Calculated properties

Calculations on LuGeTe4 (Cmc21) (at 1.5 GPa) with HSE yield a calculated energy band gap of 0.0 eV.